First-principles data

Task: estimate the transition-state theory on r²SCAN+rVV10 result for the reaction N-[C2H6ClSi]* + MoO2Cl2 → N-MoOCl2(O[C2H6ClSi])* at a full inhibitor layer of dichlorodimethylsilane (bound by SiMe2Cl2 + H* → SiC2H6Cl* + HCl; 2.6 per nm²), less one molecule per cell, on amorphous Si3N4 with 4.3×10¹⁴ cm⁻² NH2 and 4.3×10¹⁴ cm⁻² NH (supercell area 1.16 nm², p_gas = 10 Pa) (remark: not checked against measurements; its edge-sharing tetrahedra may be unusually reactive; one patch of a glass that a learned potential made; the slab has a lower form; with estimated vibrations).
Answer: log10 of the prefactor of the reaction from the adsorbed state in s⁻¹ (400 °C) 13.2 and log10 of the rate constant of the reaction from the adsorbed state in s⁻¹ (400 °C) -6.4

Q: What does transition-state theory on r²SCAN+rVV10 give for the reaction MoOF4 → MoOF3* + F* at a full inhibitor layer of acetic acid (bound by AcOH → C2H3O2* + ½ H2; 5.6 per nm²) on bare TiN(100) surface (supercell area 1.78 nm², p_gas = 10 Pa) (remark: not checked against measurements; each molecule is taken to wait as the bound ion; from a constrained structure, not a true saddle; its electronic state is in doubt; the adsorbed precursor is ionized, so this holds only at about one per cell; the inhibitors move aside, over an unknown barrier; with estimated vibrations)?
A: The log10 of the prefactor of the reaction from the adsorbed state in s⁻¹ (400 °C) is 10.8 and the log10 of the rate constant of the reaction from the adsorbed state in s⁻¹ (400 °C) is 4.2.

Q: What does transition-state theory on r²SCAN+rVV10 give for the reaction O-H* + RuO4 → O-RuO3(OH)* at a full inhibitor layer of butyltrihydroxysilane (bound by Si(nBu)(OH)3 + H* → SiC4H11O2* + H2O; 2.8 per nm²) on amorphous SiO2 with 4.1 OH/nm² (supercell area 1.45 nm², p_gas = 10 Pa) (remark: not checked against measurements; one patch of a glass that a learned potential made; the slab has a lower form; with estimated vibrations)?
A: The log10 of the prefactor of the reaction from the adsorbed state in s⁻¹ (250 °C) is 11.2 and the log10 of the rate constant of the reaction from the adsorbed state in s⁻¹ (250 °C) is -1.4.

Task: estimate the transition-state theory on r²SCAN+rVV10 result for the reaction BuNH2 → C4H10N* + H* (by N-H scission; BuNH2 = butylamine) on bare copper(111) (supercell area 0.88 nm², p_gas = 10 Pa) (remark: this method missed its lab check on sticking probabilities).
Answer: log10 of the prefactor of the reaction from the adsorbed state in s⁻¹ (250 °C) 13.5 and log10 of the rate constant of the reaction from the adsorbed state in s⁻¹ (250 °C) -0.3